Calculations on SiH<sub>3</sub>SiH<sub>2</sub>* dissociation into SiH<sub>3</sub>* + SiH<sub>2</sub>* on ScSi(010) with a mixed Sc/Si termination (c < a < b) with RPBE//rev-vdW-DF2 yield an activation barrier from the adsorbed reactant of 0.84 eV. Calculations on the loss of one F atom from adsorbed BH<sub>2</sub>F to the W(110) surface, leaving BH<sub>2</sub>* and F* with r2SCAN+rVV10//rev-vdW-DF2 (remark: the same calculation in rev-vdW-DF2 missed its lab check) yield an activation barrier from the adsorbed reactant of 0.50 eV and an energy of the transition state relative to the gas-phase reactant of -2.03 eV. Calculations on Ni(PF<sub>3</sub>)<sub>4</sub>* → Ni(PF<sub>3</sub>)<sub>3</sub>* + PF<sub>3</sub>* on the Al/Ni-terminated NiAl(110) surface with 12.2 preadsorbed Al atoms/nm² (simulation cell of 1.64 nm² in the surface plane) with rev-vdW-DF2 (remark: this method missed its lab check on clean surfaces' barriers) yield an activation barrier from the adsorbed reactant of 1.01 eV, an energy of the transition state relative to the gas-phase reactant of 0.53 eV and an energy of the transition state less that on the clean surface, both relative to the gas of -0.31 eV. With r2SCAN+rVV10//rev-vdW-DF2, we obtain for decomposition of adsorbed CH<sub>3</sub>C(CH<sub>2</sub>)O to adsorbed CH<sub>3</sub>CO and adsorbed CH<sub>2</sub> on the Cu(111) surface (remark: the same calculation in rev-vdW-DF2 missed its lab check) an activation barrier from the adsorbed reactant of 1.61 eV.